* CuCoSe2 [P-4m2]: r2SCAN+rVV10 (remark: not the ground state; doubtful) Voigt–Reuss–Hill shear modulus 17.40 GPa, Young's modulus E in the Hill approximation 43.26 GPa, C11 69.71 GPa, C12 20.59 GPa, C13 14.55 GPa, C33 32.80 GPa
* SrSbO3 [C2/m]: HSE (remark: doubtful: two programs disagree under PBEsol) Voigt–Reuss–Hill shear modulus 53.32 GPa, Young's modulus E in the Hill approximation 142.3 GPa, ν_VRH 0.335, speed of sound (longitudinal, polycrystalline) 5.986 km/s, transverse elastic wave velocity in the polycrystal 2.985 km/s, θD from elastic constants 411.0 K
* Cu4AgSn [C2/m]: PET-MAD-S 1.6 (machine-learned potential) (remark: doubtful: it relaxed to a cell whose proportions differ from the given one's by over 8%) Voigt–Reuss–Hill shear modulus 35.84 GPa, Young's modulus E in the Hill approximation 97.22 GPa, ν_VRH 0.356, speed of sound (longitudinal, polycrystalline) 4.135 km/s, transverse elastic wave velocity in the polycrystal 1.954 km/s, θD from elastic constants 270.5 K
* AgAlTiSe4 [I-4]: PET-OMAD-S (machine-learned potential) Voigt–Reuss–Hill shear modulus 11.53 GPa, Young's modulus E in the Hill approximation 30.26 GPa, C11 36.13 GPa, C12 14.86 GPa, C13 25.83 GPa, C33 48.42 GPa
* Cu2MoTaTi2 [P4mm]: PET-OMat-S (machine-learned potential) Voigt–Reuss–Hill shear modulus 55.35 GPa, Young's modulus E in the Hill approximation 148.1 GPa, C11 232.7 GPa, C12 129.2 GPa, C13 99.93 GPa, C33 251.1 GPa
* MgAl2Se2Te2 [C2]: PET-MAD-S 1.6 (machine-learned potential) Voigt–Reuss–Hill shear modulus 19.15 GPa, Young's modulus E in the Hill approximation 48.38 GPa, ν_VRH 0.263, speed of sound (longitudinal, polycrystalline) 3.854 km/s, transverse elastic wave velocity in the polycrystal 2.185 km/s, θD from elastic constants 235.3 K
* GaRuFe [Cm]: MACE-MPA-0 (machine-learned potential) (remark: not the ground state) Voigt–Reuss–Hill shear modulus 65.98 GPa, Young's modulus E in the Hill approximation 175.6 GPa, largest normal-mode wavenumber at the simulation cell's Brillouin-zone center 249.4 cm^-1, energy relative to the ordered Amm2 structure -22.06 meV atom⁻¹, ν_VRH 0.330, speed of sound (longitudinal, polycrystalline) 5.293 km/s
* SnNbTi2 [P4_2/mmc]: PET-OMat-S (machine-learned potential) (remark: doubtful: the cell is unstable against strain in DFT) Voigt–Reuss–Hill shear modulus 29.03 GPa, Young's modulus E in the Hill approximation 80.59 GPa, C11 179.2 GPa, C12 76.54 GPa, C13 90.09 GPa, C33 219.3 GPa
* MgKCl3 [Pm-3m]: SevenNet-l3i5 (machine-learned potential) Voigt–Reuss–Hill shear modulus 16.78 GPa, Young's modulus E in the Hill approximation 42.67 GPa, C11 53.44 GPa, C12 20.03 GPa, C44 16.82 GPa, ν_VRH 0.272
* La2TaPt4Si3 [P-4m2]: PET-OMat-S (machine-learned potential) Voigt–Reuss–Hill shear modulus 44.96 GPa, Young's modulus E in the Hill approximation 122.0 GPa, C11 206.5 GPa, C12 83.82 GPa, C13 126.3 GPa, C33 190.6 GPa
* In5C3N [P63mc]: r²SCAN Voigt–Reuss–Hill shear modulus 55.07 GPa, Young's modulus E in the Hill approximation 142.0 GPa, C11 201.4 GPa, C12 99.71 GPa, C13 59.68 GPa, C33 179.1 GPa
* K2Au2HfTe4 [C222]: PET-MAD-S 1.6 (machine-learned potential) Voigt–Reuss–Hill shear modulus 8.44 GPa, Young's modulus E in the Hill approximation 22.81 GPa, ν_VRH 0.352, speed of sound (longitudinal, polycrystalline) 2.361 km/s, transverse elastic wave velocity in the polycrystal 1.129 km/s, θD from elastic constants 118.6 K
* Sc5Ga2C3 [R-3m]: MACE-MPA-0 (machine-learned potential) Voigt–Reuss–Hill shear modulus 52.51 GPa, Young's modulus E in the Hill approximation 129.2 GPa, C11 165.4 GPa, C12 59.38 GPa, C13 39.01 GPa, C33 125.3 GPa
* MgGaZn2 [Pmma]: MACE-MPA-0 (machine-learned potential) Voigt–Reuss–Hill shear modulus 10.11 GPa, Young's modulus E in the Hill approximation 28.52 GPa, ν_VRH 0.411, speed of sound (longitudinal, polycrystalline) 3.513 km/s, transverse elastic wave velocity in the polycrystal 1.366 km/s, θD from elastic constants 178.5 K
* Mo3PtS4Te4 [R3m]: MACE-MPA-0 (machine-learned potential) Voigt–Reuss–Hill shear modulus 21.58 GPa, Young's modulus E in the Hill approximation 57.19 GPa, C11 88.51 GPa, C12 42.28 GPa, C13 34.79 GPa, C33 89.74 GPa
* KMgBiI6 [P312]: GGA-PBEsol Voigt–Reuss–Hill shear modulus 4.44 GPa, Young's modulus E in the Hill approximation 11.74 GPa, C11 24.17 GPa, C12 12.62 GPa, C13 7.78 GPa
* CdSiBr6 [R-3]: PET-MAD-S 1.6 (machine-learned potential) Voigt–Reuss–Hill shear modulus 13.75 GPa, Young's modulus E in the Hill approximation 35.52 GPa, C11 44.20 GPa, C12 14.98 GPa, C13 19.79 GPa, C33 64.01 GPa
* SnGe2SeTe2 [P-3m1]: PET-MAD-S 1.6 (machine-learned potential) Voigt–Reuss–Hill shear modulus 28.81 GPa, Young's modulus E in the Hill approximation 71.66 GPa, C11 83.32 GPa, C12 21.39 GPa, C13 35.07 GPa, C33 69.67 GPa
* CdF2 [Pnma]: PET-MAD-S 1.6+D3(BJ) (machine-learned potential) Voigt–Reuss–Hill shear modulus 29.76 GPa, Young's modulus E in the Hill approximation 81.05 GPa, ν_VRH 0.362, speed of sound (longitudinal, polycrystalline) 4.419 km/s, transverse elastic wave velocity in the polycrystal 2.057 km/s, θD from elastic constants 302.6 K [expt.: CdF2 (CaF2 type, Fm-3m): Debye temperature 317 K (298 K, diffraction, X-ray Debye-Waller factors); CdF2 (Fm-3m): shear modulus 33 GPa; CdF2 (fluorite, Fm-3m): Poisson's ratio 0.36 (295 K, Hill average of single-crystal constants, ultrasonic pulse), longitudinal speed of sound 4.838 km/s (295 K, Hill average of single-crystal constants, ultrasonic pulse), transverse speed of sound 2.26 km/s (295 K, Hill average of single-crystal constants, ultrasonic pulse)]
* Mn3Ba2Sb2O2 [I4/mmm]: PET-OMat-S (machine-learned potential) (remark: doubtful: it relaxed to a cell whose proportions differ from the given one's by over 8%) Voigt–Reuss–Hill shear modulus 30.78 GPa, Young's modulus E in the Hill approximation 76.55 GPa, C11 92.38 GPa, C12 46.49 GPa, C13 31.15 GPa, C33 61.17 GPa
* Ir3Ta [R-3m]: MACE-MPA-0 (machine-learned potential) Voigt–Reuss–Hill shear modulus 191.8 GPa, Young's modulus E in the Hill approximation 493.0 GPa, relative energy E_rel (reference: Pm-3m structure) 37.36 meV atom⁻¹, ν_VRH 0.285, speed of sound (longitudinal, polycrystalline) 5.529 km/s, transverse elastic wave velocity in the polycrystal 3.031 km/s
* Ni2PtMo6 [P-3m1]: EAM (force field) Voigt–Reuss–Hill shear modulus 28.13 GPa, Young's modulus E in the Hill approximation 77.64 GPa, C11 166.4 GPa, C12 81.96 GPa, C13 70.38 GPa, C33 193.1 GPa
* Al5InAsSb5 [P3m1]: SevenNet-l3i5 (machine-learned potential) Voigt–Reuss–Hill shear modulus 17.37 GPa, Young's modulus E in the Hill approximation 46.48 GPa, C11 73.09 GPa, C12 35.92 GPa, C13 33.48 GPa, C33 78.32 GPa
* Ni2AgCu2In [P3m1]: SevenNet-0 (machine-learned potential) Voigt–Reuss–Hill shear modulus 20.31 GPa, Young's modulus E in the Hill approximation 57.90 GPa, C11 181.2 GPa, C12 115.8 GPa, C13 93.33 GPa, C33 194.9 GPa
* Pt3Pd3Zn2 [Pmmm]: SevenNet-0 (machine-learned potential) Voigt–Reuss–Hill shear modulus 33.74 GPa, Young's modulus E in the Hill approximation 95.14 GPa, ν_VRH 0.410, speed of sound (longitudinal, polycrystalline) 3.954 km/s, transverse elastic wave velocity in the polycrystal 1.544 km/s, θD from elastic constants 210.4 K
* Fe2LaSi2N [Cmmm]: MACE-MPA-0 (machine-learned potential) (remark: not the ground state; doubtful) Voigt–Reuss–Hill shear modulus 84.81 GPa, Young's modulus E in the Hill approximation 212.4 GPa, largest normal-mode wavenumber at the simulation cell's Brillouin-zone center 331.1 cm^-1, ν_VRH 0.252, speed of sound (longitudinal, polycrystalline) 6.361 km/s, transverse elastic wave velocity in the polycrystal 3.663 km/s
* SnV4C2Se [P-6m2]: SevenNet-0 (machine-learned potential) Voigt–Reuss–Hill shear modulus 47.36 GPa, Young's modulus E in the Hill approximation 130.5 GPa, C11 267.5 GPa, C12 157.0 GPa, C13 127.8 GPa, C33 250.7 GPa
* Co2NpSi2 [I4/mmm]: MACE-MPA-0 (machine-learned potential) (remark: not the ground state) Voigt–Reuss–Hill shear modulus 57.75 GPa, Young's modulus E in the Hill approximation 147.9 GPa, C11 163.0 GPa, C12 87.72 GPa, C13 83.74 GPa, C33 176.1 GPa
* SnZr2 [P6_3/mmc]: MACE-MPA-0 (machine-learned potential) Voigt–Reuss–Hill shear modulus 55.65 GPa, Young's modulus E in the Hill approximation 144.7 GPa, C11 205.1 GPa, C12 99.93 GPa, C13 54.46 GPa, C33 256.9 GPa
* ordered HgSe0.2Te0.8 [I-4m2]: SevenNet-l3i5 (machine-learned potential) Voigt–Reuss–Hill shear modulus 11.96 GPa, Young's modulus E in the Hill approximation 32.24 GPa, C11 56.52 GPa, C12 19.26 GPa, C13 30.72 GPa, C33 43.05 GPa
* Ba3ScSn2O9 [P-3m1]: MACE-MPA-0 (machine-learned potential) Voigt–Reuss–Hill shear modulus 66.89 GPa, Young's modulus E in the Hill approximation 170.6 GPa, C11 213.5 GPa, C12 80.27 GPa, C13 85.30 GPa, C33 211.5 GPa
* Al5Cu4Co [C2/m]: MACE-MPA-0 (machine-learned potential) Voigt–Reuss–Hill shear modulus 63.93 GPa, Young's modulus E in the Hill approximation 163.8 GPa, ν_VRH 0.281, speed of sound (longitudinal, polycrystalline) 6.223 km/s, transverse elastic wave velocity in the polycrystal 3.434 km/s, θD from elastic constants 475.9 K